Relaxed structures from a DFT study of S on Zn's site at the Zn core of the 30° Shockley partial in ZnS (F-43m)

They can include metastable forms and reference structures, such as a clean host or a free molecule. Learned potentials proposed many of the starting structures, and made any amorphous part.

The defect in the perfect supercell (S289Zn287, charge +2), relaxed in r2SCAN with forces of up to 0.15 eV/Å left:
576
Lattice="19.8046 -18.672 0 19.8046 18.672 0 0 0 15.2456" pbc="T T T"
S 19.805 -16.332 0.001
Zn 22.006 -15.559 0.001
S 15.402 -13.214 0.001
S 21.997 -13.226 0.001
Zn 24.193 -12.457 0.002
Zn 17.602 -12.438 0.001
S 11.001 -10.109 0
S 17.6 -10.108 0.001
S 24.188 -10.121 0.002
Zn 26.377 -9.353 0.006
Zn 13.201 -9.329 0.001
Zn 19.797 -9.332 0.001
S 13.202 -6.998 0
S 19.8 -6.999 0.001
S 26.378 -7.013 0.001
Zn 8.805 -6.224 0
Zn 15.401 -6.221 0
Zn 21.993 -6.222 0.002
Zn 28.551 -6.214 0.021
S 8.802 -3.89 0
S 15.404 -3.887 0
S 22.006 -3.89 0
S 35.226 -3.858 -0.001
Zn 4.412 -3.112 0.001
Zn 11.004 -3.116 0
Zn 17.604 -3.113 0
Zn 24.199 -3.109 0.001
Zn 30.78 -3.065 0.022
S 4.401 -0.781 0.001
S 11.003 -0.78 0.001
S 17.606 -0.777 0.001
S 24.209 -0.779 0
S 30.811 -0.75 -0.001
S 37.418 -0.762 0.001
Zn 0.018 0.014 0.002
Zn 6.603 -0.009 0.001
Zn 13.204 -0.012 0.001
Zn 19.806 -0.004 0.001
Zn 26.402 0.005 0.001
Zn 33.015 0.035 0.006
S 6.596 2.327 0.001
S 13.205 2.329 0.001
S 19.808 2.332 0.001
S 26.409 2.333 0
S 33.009 2.354 0.002
Zn 8.796 3.088 0.002
Zn 15.409 3.086 0.005
Zn 22.01 3.107 0.001
Zn 28.604 3.123 0.002
Zn 35.212 3.132 0.002
S 8.791 5.43 0.001
S 15.414 5.433 0.011
S 22.009 5.443 0.001
S 28.607 5.45 0.001
Zn 10.988 6.168 0.003
Zn 17.622 6.199 0.004
Zn 24.212 6.222 0.001
Zn 30.807 6.234 0.001
S 17.621 8.546 0.007
S 24.208 8.556 0.001
Zn 19.833 9.326 0.003
Zn 26.411 9.336 0.001
S 19.82 11.664 0.011
S 26.406 11.669 0.001
Zn 22.032 12.45 0.005
S 22.009 14.78 0.001
Zn 17.652 15.593 0.003
Zn 18.707 -15.55 1.907
S 18.7 -13.221 1.906
S 25.299 -13.231 1.906
Zn 14.302 -12.436 1.907
Zn 20.898 -12.446 1.907
S 14.301 -10.107 1.906
S 20.897 -10.113 1.907
S 27.497 -10.123 1.904
Zn 9.903 -9.332 1.906
Zn 16.5 -9.329 1.907
Zn 23.09 -9.339 1.91
S 9.901 -7 1.906
S 16.502 -6.997 1.906
S 23.098 -7.005 1.907
S 29.69 -7.023 1.894
Zn 12.102 -6.222 1.906
Zn 18.699 -6.221 1.907
Zn 25.284 -6.221 1.918
S 5.503 -3.892 1.907
S 12.103 -3.888 1.906
S 18.706 -3.887 1.906
S 25.309 -3.892 1.905
S 31.922 -3.866 1.895
Zn 7.706 -3.115 1.906
Zn 14.304 -3.114 1.906
Zn 20.903 -3.111 1.907
Zn 27.498 -3.106 1.911
Zn 34.133 -3.081 1.923
S 1.103 -0.777 1.907
S 7.702 -0.78 1.907
S 14.305 -0.778 1.907
S 20.908 -0.778 1.906
S 27.511 -0.78 1.905
S 34.113 -0.766 1.904
Zn 3.307 0 1.907
Zn 9.903 -0.01 1.907
Zn 16.506 -0.008 1.908
Zn 23.105 0 1.907
Zn 29.698 0.018 1.916
Zn 36.32 0.02 1.909
S 3.298 2.333 1.906
S 9.902 2.329 1.907
S 16.509 2.332 1.911
S 23.109 2.332 1.906
S 29.709 2.341 1.906
S 36.309 2.343 1.906
Zn 5.498 3.104 1.907
Zn 12.103 3.093 1.908
Zn 18.711 3.102 1.908
Zn 25.308 3.112 1.907
Zn 31.907 3.13 1.91
S 12.103 5.441 1.908
S 18.711 5.442 1.911
S 25.309 5.444 1.906
S 31.907 5.455 1.907
Zn 7.689 6.206 1.909
Zn 14.303 6.2 1.909
Zn 20.917 6.216 1.908
Zn 27.508 6.228 1.907
S 14.3 8.572 1.9
S 20.911 8.553 1.911
S 27.507 8.559 1.907
Zn 9.882 9.302 1.923
Zn 16.523 9.322 1.9
Zn 23.117 9.332 1.908
S 16.492 11.669 1.901
S 23.109 11.666 1.911
Zn 25.315 12.447 1.908
Zn 18.728 12.456 1.909
S 18.71 14.783 1.908
Zn 20.923 15.566 1.908
Zn 31.791 -6.142 2.024
S 19.804 -16.334 3.811
Zn 22.005 -15.559 3.812
S 15.401 -13.219 3.812
S 22 -13.226 3.811
Zn 24.197 -12.453 3.812
Zn 17.601 -12.441 3.812
S 11.002 -10.11 3.812
S 17.6 -10.11 3.812
S 24.2 -10.117 3.811
Zn 13.201 -9.33 3.812
Zn 19.797 -9.333 3.813
Zn 26.391 -9.346 3.814
S 13.202 -6.998 3.812
S 19.802 -7 3.812
S 26.405 -7.009 3.811
Zn 8.805 -6.223 3.812
Zn 15.401 -6.221 3.812
Zn 21.996 -6.222 3.815
Zn 28.586 -6.224 3.826
S 8.803 -3.89 3.812
S 15.405 -3.887 3.812
S 22.008 -3.89 3.812
S 28.616 -3.897 3.809
S 35.217 -3.88 3.814
Zn 4.409 -3.113 3.812
Zn 11.004 -3.115 3.812
Zn 17.604 -3.112 3.812
Zn 24.202 -3.11 3.813
Zn 30.8 -3.093 3.827
S 4.401 -0.78 3.812
S 11.004 -0.778 3.812
S 17.607 -0.776 3.813
S 24.21 -0.78 3.811
S 30.814 -0.775 3.811
S 37.412 -0.771 3.811
Zn 0.009 0.009 3.812
Zn 6.603 -0.005 3.812
Zn 13.204 -0.007 3.812
Zn 19.807 -0.003 3.812
Zn 26.404 0.002 3.813
Zn 33.012 0.019 3.814
S 6.599 2.331 3.812
S 13.206 2.334 3.812
S 19.809 2.333 3.814
S 26.41 2.331 3.811
S 33.009 2.342 3.811
Zn 8.798 3.099 3.812
Zn 15.405 3.106 3.812
Zn 22.01 3.108 3.812
Zn 28.605 3.119 3.814
Zn 35.21 3.125 3.813
S 8.797 5.44 3.811
S 22.01 5.443 3.813
S 28.608 5.448 3.811
S 15.404 5.454 3.813
Zn 10.993 6.2 3.815
Zn 17.611 6.217 3.812
Zn 24.212 6.221 3.812
Zn 30.807 6.233 3.813
S 10.997 8.546 3.814
S 17.599 8.562 3.811
S 24.208 8.555 3.814
Zn 13.183 9.318 3.817
Zn 19.813 9.331 3.812
Zn 26.411 9.336 3.812
S 13.208 11.667 3.78
S 19.798 11.667 3.813
S 26.407 11.669 3.813
Zn 22.012 12.448 3.812
Zn 15.414 12.473 3.817
S 22.007 14.78 3.812
Zn 17.624 15.578 3.815
Zn 18.706 -15.552 5.717
S 18.701 -13.222 5.717
S 25.301 -13.229 5.717
Zn 14.302 -12.439 5.717
Zn 20.9 -12.446 5.717
S 14.3 -10.109 5.717
S 20.901 -10.113 5.717
S 27.5 -10.121 5.717
Zn 9.903 -9.332 5.717
Zn 16.499 -9.331 5.717
Zn 23.096 -9.338 5.717
S 9.902 -7 5.717
S 16.502 -6.998 5.717
S 23.105 -7.004 5.717
S 29.716 -7.012 5.717
Zn 12.103 -6.221 5.717
Zn 18.699 -6.221 5.717
Zn 25.295 -6.225 5.717
Zn 31.904 -6.221 5.717
S 5.501 -3.892 5.717
S 12.104 -3.887 5.717
S 18.706 -3.888 5.717
S 25.312 -3.894 5.717
S 31.919 -3.895 5.717
Zn 7.705 -3.115 5.717
Zn 14.304 -3.113 5.717
Zn 20.903 -3.112 5.717
Zn 27.503 -3.109 5.717
Zn 34.115 -3.089 5.717
S 1.101 -0.777 5.717
S 7.702 -0.78 5.717
S 14.306 -0.776 5.717
S 20.909 -0.779 5.717
S 27.513 -0.783 5.717
S 34.112 -0.769 5.717
Zn 3.305 0.001 5.717
Zn 9.903 -0.007 5.717
Zn 16.505 -0.001 5.717
Zn 23.106 -0.001 5.717
Zn 29.705 0.011 5.717
Zn 36.317 0.016 5.717
S 3.299 2.333 5.717
S 9.902 2.332 5.717
S 16.506 2.34 5.717
S 23.11 2.331 5.717
S 29.71 2.335 5.717
S 36.309 2.341 5.717
Zn 5.498 3.106 5.717
Zn 12.101 3.098 5.717
Zn 18.709 3.108 5.717
Zn 25.309 3.111 5.717
Zn 31.908 3.124 5.717
S 12.102 5.442 5.717
S 18.706 5.449 5.717
S 25.31 5.443 5.717
S 31.907 5.451 5.717
Zn 7.692 6.211 5.717
Zn 14.298 6.216 5.717
Zn 20.912 6.219 5.717
Zn 27.509 6.227 5.717
S 14.297 8.566 5.717
S 20.903 8.556 5.717
S 27.508 8.558 5.717
Zn 9.884 9.321 5.717
Zn 16.506 9.334 5.717
Zn 23.111 9.333 5.717
S 16.494 11.674 5.717
S 23.102 11.667 5.717
Zn 25.309 12.447 5.717
Zn 18.71 12.455 5.717
S 18.708 14.784 5.717
Zn 20.917 15.566 5.717
S 19.804 -16.334 7.622
Zn 22.005 -15.559 7.622
S 15.401 -13.219 7.622
S 22.001 -13.226 7.622
Zn 24.197 -12.453 7.621
Zn 17.601 -12.441 7.622
S 11.001 -10.11 7.622
S 17.6 -10.11 7.622
S 24.2 -10.117 7.623
Zn 13.201 -9.33 7.622
Zn 19.797 -9.333 7.621
Zn 26.391 -9.346 7.62
S 13.202 -6.998 7.622
S 19.802 -7 7.622
S 26.405 -7.009 7.623
Zn 8.805 -6.223 7.622
Zn 15.401 -6.221 7.622
Zn 21.996 -6.222 7.619
Zn 28.587 -6.224 7.608
S 8.803 -3.89 7.622
S 15.405 -3.887 7.622
S 22.008 -3.89 7.622
S 28.616 -3.897 7.625
S 35.217 -3.88 7.619
Zn 4.409 -3.113 7.622
Zn 11.004 -3.115 7.622
Zn 17.604 -3.112 7.622
Zn 24.202 -3.11 7.62
Zn 30.8 -3.093 7.607
S 4.401 -0.78 7.622
S 11.004 -0.778 7.622
S 17.607 -0.777 7.621
S 24.21 -0.78 7.622
S 30.814 -0.775 7.622
S 37.412 -0.771 7.622
Zn 0.009 0.009 7.622
Zn 6.603 -0.005 7.622
Zn 13.204 -0.007 7.622
Zn 19.807 -0.003 7.621
Zn 26.404 0.002 7.621
Zn 33.012 0.019 7.62
S 6.599 2.331 7.622
S 13.206 2.334 7.621
S 19.809 2.333 7.62
S 26.41 2.331 7.623
S 33.009 2.342 7.622
Zn 8.798 3.099 7.622
Zn 15.405 3.106 7.622
Zn 22.01 3.108 7.621
Zn 28.605 3.119 7.62
Zn 35.21 3.125 7.621
S 8.797 5.44 7.623
S 22.01 5.443 7.62
S 28.608 5.448 7.622
S 15.403 5.454 7.621
Zn 10.993 6.199 7.619
Zn 17.611 6.218 7.622
Zn 24.212 6.221 7.621
Zn 30.807 6.233 7.621
S 10.996 8.546 7.62
S 17.599 8.562 7.623
S 24.208 8.555 7.62
Zn 13.183 9.318 7.616
Zn 19.813 9.331 7.622
Zn 26.411 9.336 7.621
S 19.798 11.667 7.62
S 26.407 11.669 7.621
Zn 22.012 12.448 7.622
Zn 15.414 12.473 7.617
S 22.007 14.78 7.621
Zn 17.624 15.578 7.619
S 13.208 11.667 7.654
Zn 31.791 -6.142 9.41
Zn 18.707 -15.55 9.527
S 18.7 -13.221 9.528
S 25.299 -13.231 9.528
Zn 14.302 -12.436 9.527
Zn 20.898 -12.446 9.527
S 14.301 -10.107 9.528
S 20.897 -10.113 9.527
S 27.497 -10.123 9.53
Zn 9.903 -9.332 9.528
Zn 16.5 -9.33 9.527
Zn 23.09 -9.339 9.524
S 9.901 -7 9.528
S 16.502 -6.997 9.528
S 23.098 -7.005 9.527
S 29.69 -7.023 9.54
Zn 12.102 -6.222 9.528
Zn 18.699 -6.221 9.527
Zn 25.284 -6.221 9.516
S 5.502 -3.892 9.527
S 12.103 -3.888 9.528
S 18.706 -3.887 9.527
S 25.309 -3.892 9.528
S 31.922 -3.866 9.539
Zn 7.706 -3.115 9.528
Zn 14.303 -3.115 9.528
Zn 20.903 -3.112 9.527
Zn 27.498 -3.106 9.523
Zn 34.133 -3.081 9.51
S 1.103 -0.777 9.527
S 7.702 -0.78 9.527
S 14.305 -0.778 9.527
S 20.908 -0.778 9.527
S 27.511 -0.781 9.529
S 34.113 -0.766 9.53
Zn 3.307 0 9.527
Zn 9.903 -0.01 9.527
Zn 16.506 -0.008 9.526
Zn 23.105 0 9.527
Zn 29.698 0.018 9.517
Zn 36.32 0.02 9.525
S 3.298 2.333 9.528
S 9.902 2.329 9.527
S 16.509 2.332 9.522
S 23.109 2.332 9.528
S 29.709 2.341 9.528
S 36.309 2.343 9.528
Zn 5.498 3.104 9.527
Zn 12.103 3.093 9.526
Zn 18.711 3.102 9.525
Zn 25.308 3.112 9.527
Zn 31.907 3.13 9.524
S 12.103 5.441 9.526
S 18.711 5.442 9.522
S 25.309 5.444 9.528
S 31.907 5.455 9.527
Zn 7.689 6.206 9.525
Zn 14.303 6.2 9.525
Zn 20.916 6.216 9.526
Zn 27.508 6.228 9.527
S 14.3 8.571 9.534
S 20.911 8.553 9.522
S 27.507 8.559 9.527
Zn 9.882 9.302 9.511
Zn 16.523 9.322 9.534
Zn 23.117 9.332 9.525
S 16.492 11.669 9.533
S 23.109 11.666 9.523
Zn 25.315 12.447 9.526
Zn 18.728 12.456 9.524
S 18.71 14.783 9.526
Zn 20.923 15.566 9.526
S 19.805 -16.332 11.433
Zn 22.006 -15.559 11.433
S 15.402 -13.214 11.433
S 21.997 -13.226 11.433
Zn 24.193 -12.457 11.432
Zn 17.602 -12.438 11.433
S 11.001 -10.109 11.434
S 17.6 -10.108 11.434
S 24.188 -10.121 11.432
Zn 26.377 -9.353 11.428
Zn 13.201 -9.329 11.434
Zn 19.797 -9.332 11.433
S 13.202 -6.997 11.434
S 19.8 -7 11.433
S 26.378 -7.013 11.433
Zn 8.805 -6.224 11.434
Zn 15.401 -6.221 11.434
Zn 21.993 -6.222 11.431
Zn 28.551 -6.214 11.413
S 8.802 -3.89 11.434
S 15.404 -3.887 11.434
S 22.007 -3.89 11.434
S 28.613 -3.894 11.437
S 35.226 -3.857 11.435
Zn 4.412 -3.113 11.433
Zn 11.004 -3.116 11.434
Zn 17.603 -3.113 11.433
Zn 24.199 -3.109 11.433
Zn 30.78 -3.065 11.412
S 4.401 -0.781 11.433
S 11.003 -0.78 11.433
S 17.606 -0.777 11.433
S 24.209 -0.779 11.434
S 30.81 -0.75 11.434
S 37.418 -0.762 11.433
Zn 0.018 0.014 11.431
Zn 6.603 -0.009 11.433
Zn 13.204 -0.012 11.433
Zn 19.806 -0.004 11.433
Zn 26.402 0.005 11.433
Zn 33.015 0.035 11.428
S 6.596 2.327 11.433
S 13.205 2.329 11.432
S 19.808 2.332 11.433
S 26.409 2.333 11.434
S 33.009 2.354 11.432
Zn 8.796 3.088 11.432
Zn 15.409 3.086 11.428
Zn 22.01 3.107 11.433
Zn 28.604 3.123 11.432
Zn 35.212 3.132 11.432
S 8.791 5.43 11.433
S 15.414 5.433 11.422
S 22.009 5.443 11.433
S 28.607 5.45 11.433
Zn 10.988 6.167 11.431
Zn 17.622 6.199 11.43
Zn 24.212 6.222 11.433
Zn 30.807 6.234 11.433
S 10.979 8.53 11.435
S 17.621 8.546 11.426
S 24.208 8.556 11.433
Zn 19.833 9.326 11.43
Zn 26.411 9.336 11.433
S 19.82 11.664 11.422
S 26.406 11.669 11.433
Zn 22.031 12.45 11.429
S 22.009 14.78 11.432
Zn 17.652 15.593 11.43
Zn 13.188 9.123 11.464
Zn 15.598 12.534 11.462
S 13.26 11.634 11.596
Zn 18.716 -15.541 13.34
S 18.702 -13.215 13.34
S 25.284 -13.244 13.34
Zn 14.303 -12.435 13.34
Zn 20.901 -12.443 13.34
S 27.453 -10.16 13.34
S 14.301 -10.106 13.34
S 20.897 -10.111 13.34
Zn 9.903 -9.332 13.34
Zn 16.5 -9.329 13.34
Zn 23.09 -9.339 13.34
S 29.515 -7.121 13.34
S 9.901 -7 13.34
S 16.502 -6.997 13.34
S 23.093 -7.004 13.34
S 32.093 -6.351 13.339
Zn 12.103 -6.222 13.34
Zn 18.699 -6.221 13.34
Zn 25.276 -6.221 13.34
S 5.502 -3.892 13.34
S 12.103 -3.888 13.34
S 18.705 -3.888 13.34
S 25.307 -3.892 13.34
S 31.959 -3.679 13.339
Zn 7.706 -3.116 13.34
Zn 14.304 -3.115 13.34
Zn 20.902 -3.112 13.34
Zn 27.492 -3.102 13.34
Zn 34.183 -3.013 13.34
S 1.102 -0.776 13.34
S 7.7 -0.782 13.34
S 14.305 -0.778 13.34
S 20.908 -0.778 13.34
S 27.51 -0.778 13.34
S 34.133 -0.712 13.34
Zn 3.308 -0.002 13.34
Zn 9.902 -0.013 13.34
Zn 16.506 -0.009 13.34
Zn 23.105 0 13.34
Zn 29.695 0.027 13.34
Zn 36.345 0.045 13.34
S 3.293 2.329 13.34
S 9.899 2.326 13.34
S 16.507 2.332 13.34
S 23.109 2.332 13.34
S 29.708 2.347 13.34
S 36.316 2.362 13.34
Zn 5.493 3.093 13.34
Zn 12.1 3.081 13.34
Zn 18.711 3.099 13.34
Zn 25.307 3.113 13.34
Zn 31.908 3.132 13.34
S 12.103 5.431 13.34
S 18.711 5.44 13.34
S 25.308 5.445 13.34
S 31.907 5.457 13.34
Zn 14.32 6.133 13.34
Zn 7.673 6.174 13.34
Zn 20.917 6.215 13.34
Zn 27.508 6.228 13.34
S 14.35 8.501 13.339
S 20.912 8.553 13.34
S 27.507 8.559 13.34
Zn 9.834 9.233 13.339
Zn 16.563 9.293 13.34
Zn 23.12 9.333 13.34
S 16.571 11.645 13.34
S 23.108 11.667 13.34
Zn 25.315 12.447 13.34
Zn 18.793 12.46 13.34
S 18.716 14.785 13.34
Zn 20.931 15.569 13.34
S 13.26 11.634 15.083
S 28.613 -3.894 15.243
S 10.979 8.53 15.244
Zn 13.188 9.123 15.215
Zn 15.598 12.533 15.217
